Computed values

Crystal & Symmetry & Case & Theory & Remark & Result & experimental value \\
\hline
monoclinic CoSI & C2/m, no. 12 & two-dimensional crystal, thickness of 2 layers & HSE06 & - & ionization potential 5.65 eV & - \\
trigonal RbLiHgF$_{6}$ & P312, no. 149 & (11-20) face, 10.8 Å thick film & PET-MAD-S 1.6 (machine-learned potential) & - & surface energy 0.36 J m-2 & - \\
rhombohedral Ba$_{4}$IrO$_{6}$ & R-3c, no. 167 & $\mathrm{K_{Ba}}$ (8-fold site), site fraction 1/16 & revPBE0 & - & calculated largest gap near E$_{F}$ 1.302 eV; calculated HOMO-LUMO energy gap ΔE$_{HL}$ 0.660 eV; net magnetic moment of the simulation cell (spin only) 5 Bohr magnetons; highest spin magnetic moment among all atomic sites 0.806 Bohr magnetons & - \\
tetragonal Nb$_{5}$Se$_{4}$ & I4/m, no. 87 & (101) face, 9.7 Å thick film & HSEsol & doubtful: it includes the strain energy of another functional's geometry & surface energy 1.58 J m-2 & - \\
Co6Al7Ga & Pm & - & HSE06 & doubtful: it includes the strain energy of another functional's geometry & enthalpy of formation -0.26 eV/atom & - \\
rhombohedral TiNiAl$_{5}$ & R3m, no. 160 & $\mathrm{Si_{Al}}$ (site 5 of 5), site fraction 1/20 & HSE06 & - & near-Fermi-level density of states (DOS, window half-width ≈ 0.4 eV) 0.353 states/eV per atom & - \\
K2CdGeSe4 & I-42m & (100) surface, 4.0 Å film & HSE06 & - & surface energy 0.20 J m-2 & - \\
Ba2SrIn & I-4 & (110) surface, 10.0 Å film & HSE06 & doubtful: it includes the strain energy of another functional's geometry & surface energy 0.38 J m-2 & - \\
Po2Bi2Se & R-3m & - & r2SCAN & - & calculated HOMO-LUMO energy gap ΔE$_{HL}$ 0.178 eV & - \\
orthorhombic Ta$_{5}$Mo & Cmmm, no. 65 & (010) face, 6.9 Å thick film & PBEsol & - & surface energy 2.73 J m-2 & - \\
trigonal ScBN$_{2}$ & P3m1, no. 156 & (11-20) face, 9.1 Å thick film & HLE17 & - & calculated direct gap E$_{g}$,dir 1.653 eV & - \\
rhombohedral Mg$_{5}$Zn & R32, no. 155 & (10-10) face, 6.2 Å thick film & r2SCAN & - & near-Fermi-level density of states (DOS, window half-width ≈ 0.2 eV) 0.393 states/eV per atom & - \\
orthorhombic SrY$_{3}$In$_{2}$ & Pmc2$_{1}$, no. 26 & (110) face, 4.7 Å thick film & r2SCAN & doubtful: it includes the strain energy of another functional's geometry & surface energy 1.09 J m-2 & - \\
tetragonal ordered CdS$_{0.75}$Se$_{0.25}$ & P-4m2, no. 115 & $\mathrm{Br_{S}}$ (site 1 of 2), site fraction 1/12 & SOGGA & - & calculated largest gap near E$_{F}$ 0.749 eV; calculated HOMO-LUMO energy gap ΔE$_{HL}$ 0.000 eV & - \\
tetragonal RhPdAs & P4/nmm, no. 129 & (100) face, 3.9 Å thick film & PBEsol & doubtful & WF 4.76 eV & - \\
orthorhombic ordered Cd$_{0.75}$Zn$_{0.25}$Te & Pmc2$_{1}$, no. 26 & (110) face, 8.6 Å thick film & HSE06 & - & average nearest-neighbor distance ⟨d$_{NN}$⟩ 2.687 angstrom; film thickness t from the outermost nuclear positions 8.406 angstrom; minimum distance between any two atoms 2.572 angstrom & - \\
Ag2Au2AsF & Fdd2 & (010) surface, 10.7 Å film & PBEsol & - & WF 5.66 eV & - \\
InSbSe$_{3}$ & - & $\mathrm{V_{Se}}$[0] (next to 3 In and 3 Sb) in a sheet, 20-atom supercell & HSEsol & - & ionization potential 5.46 eV & - \\
Fe2CoSn & F-43m & In substituting for Sn, 1 in 8 & r2SCAN & - & lattice constant a 5.978 angstrom; doped-site bond distance d$_{avg}$, averaged over the 8 nearest neighbours 2.596 angstrom; volume change per atom 0.274 % & - \\
hexagonal IrB & P-6m2, no. 187 & (11-20) face, 7.5 Å thick film & optB86b-vdW & - & WF 5.56 eV & - \\
monoclinic ordered PbS$_{0.25}$Se$_{0.75}$ & P2$_{1}$/m, no. 11 & (100) face, 8.6 Å thick film & HISS & - & calculated direct gap E$_{g}$,dir 1.923 eV & - \\
YIrSi & Pnma & (010) surface, 8.4 Å film & HSE06 & - & WF 3.66 eV & - \\
rhombohedral Mg$_{2}$Zn$_{3}$STe$_{4}$ & R3m, no. 160 & - & PET-OMat-S+D3(BJ) (machine-learned potential) & - & shear modulus (VRH average) 16.78 GPa; E$_{Hill}$ 44.97 GPa; elastic tensor component C$_{11}$ 74.88 GPa; elastic tensor component C$_{12}$ 35.73 GPa; elastic tensor component C$_{13}$ 29.91 GPa; elastic tensor component C$_{33}$ 81.25 GPa & - \\
hexagonal BaZnGa & P-6m2, no. 187 & $\mathrm{Zn_{i}}$[0], 24-atom cell, μ$_{i}$ = μ$_{i}$(pure element) & r2SCAN & - & E$_{form}$ 0.30 eV & - \\
CaCu2Si & R-3m & (10-10) surface, 4.7 Å film & r2SCAN & - & average nearest-neighbor distance ⟨d$_{NN}$⟩ 2.482 angstrom; film thickness t from the outermost nuclear positions 3.536 angstrom; minimum distance between any two atoms 2.270 angstrom & - \\
hexagonal Y$_{2}$RhGa$_{3}$ & P6$_{3}$/mmc, no. 194 & - & PBEsol & - & elastic tensor component C$_{33}$ 219.6 GPa; elastic tensor component C$_{44}$ 72.53 GPa; Poisson's ratio (Hill) 0.256; polycrystalline longitudinal sound velocity 5.003 km s⁻¹; isotropic aggregate V$_{S}$ 2.867 km s⁻¹; Debye temperature Θ$_{D}$ from the average sound velocity 360.3 K & - \\
orthorhombic NiBi & Cmcm, no. 63 & (100) face, 7.4 Å thick film & r²SCAN+rVV10 & - & calculated band gap E$_{g}$ 0.00 eV & bulk NiBi (B8_1, P63/mmc): band gap = 0 eV (a metal, no gap) \\
Mg6Pt2Ag & P-3m1 & (10-10) surface, 11.9 Å film & r²SCAN+SOC & - & WF 3.76 eV & - \\
Ti4Nb4Ir & I4/mmm & (110) surface, 13.6 Å film & LDA & - & near-Fermi-level density of states (DOS, window half-width ≈ 0.2 eV) 1.366 states/eV per atom & - \\
CaAgAsO4 & Cmcm & neutral As-on-Ag antisite, 28-atom cell & PBEsol & - & net magnetic moment of the simulation cell (spin only) 2 Bohr magnetons; highest spin magnetic moment among all atomic sites 0.626 Bohr magnetons & - \\
HfSnS4 & Pmc21 & sheet, 2 layers & rVV10 & - & EA 6.44 eV & - \\
orthorhombic ordered Hf$_{0.75}$Ti$_{0.25}$Bi & Pmmn, no. 59 & two-dimensional crystal, 1 monolayer & LDA & doubtful: it includes the strain energy of another functional's geometry & enthalpy of formation -0.08 eV/atom & - \\